crystal & space group & theory & result \\
\hline
hexagonal TaSnSe2 & P63/mmc & PBEsol & Hill-averaged shear modulus G_H 25.48 GPa; Young's modulus (Voigt–Reuss–Hill average) 68.09 GPa; elastic constant C11 137.6 GPa; elastic constant C12 40.02 GPa; elastic constant C13 23.73 GPa; elastic constant C33 173.3 GPa \\
monoclinic AgZnGaS3 & Cm & PBEsol & Hill-averaged shear modulus G_H 26.27 GPa; Young's modulus (Voigt–Reuss–Hill average) 70.45 GPa; isotropic Poisson ratio (VRH) 0.341; longitudinal acoustic velocity (polycrystalline average) 4.861 km s⁻¹; polycrystalline transverse sound velocity 2.388 km s⁻¹ \\
rhombohedral Ba2IrNiZn6 & R-3m & MACE-MPA-0 (machine-learned potential) & Hill-averaged shear modulus G_H 22.29 GPa; Young's modulus (Voigt–Reuss–Hill average) 58.34 GPa; elastic constant C11 85.08 GPa; elastic constant C12 25.76 GPa; elastic constant C13 41.39 GPa; elastic constant C33 70.57 GPa \\
tetragonal Y6PdPtAg4 & I4/mmm & MACE-MPA-0 (machine-learned potential) & Hill-averaged shear modulus G_H 30.12 GPa; Young's modulus (Voigt–Reuss–Hill average) 79.03 GPa; highest zone-center phonon frequency of the computed cell 139.4 cm⁻¹; energy relative to the composition-weighted average of Y3PtAg2 and Y3PdAg2 in their P4/mmm forms -2.244 meV per atom; isotropic Poisson ratio (VRH) 0.312; longitudinal acoustic velocity (polycrystalline average) 3.836 km s⁻¹ \\
monoclinic RbTlIn2I4 & P2/m & r²SCAN & Hill-averaged shear modulus G_H 5.69 GPa; Young's modulus (Voigt–Reuss–Hill average) 15.10 GPa; isotropic Poisson ratio (VRH) 0.327; longitudinal acoustic velocity (polycrystalline average) 2.160 km s⁻¹; polycrystalline transverse sound velocity 1.096 km s⁻¹; θ_D from the mean sound velocity 102.8 K \\
Cu3AgZn2Sn2S8 & P1 & PBEsol & Hill-averaged shear modulus G_H 24.99 GPa; Young's modulus (Voigt–Reuss–Hill average) 67.26 GPa; highest zone-center phonon frequency of the computed cell 347.1 cm⁻¹; energy relative to the composition-weighted average of Cu2ZnSnS4 and Ag2ZnSnS4 in their Pmc21 forms 3.676 meV per atom; isotropic Poisson ratio (VRH) 0.346; longitudinal acoustic velocity (polycrystalline average) 4.722 km s⁻¹ \\
monoclinic Al12Co2Ni & C2/m & PET-OMat-S (machine-learned potential) & Hill-averaged shear modulus G_H 52.58 GPa; Young's modulus (Voigt–Reuss–Hill average) 133.7 GPa; highest zone-center phonon frequency of the computed cell 375.8 cm⁻¹; isotropic Poisson ratio (VRH) 0.272; longitudinal acoustic velocity (polycrystalline average) 6.771 km s⁻¹; polycrystalline transverse sound velocity 3.791 km s⁻¹ \\
triclinic Fe2Pd2NiPt5 & P1 & EAM (force field) & Hill-averaged shear modulus G_H 62.64 GPa; Young's modulus (Voigt–Reuss–Hill average) 173.0 GPa; highest zone-center phonon frequency of the computed cell 234.6 cm⁻¹; energy relative to the composition-weighted average of FePdNi3 and FePdPt3 in their P-1 forms -21.29 meV per atom; isotropic Poisson ratio (VRH) 0.381; longitudinal acoustic velocity (polycrystalline average) 4.429 km s⁻¹ \\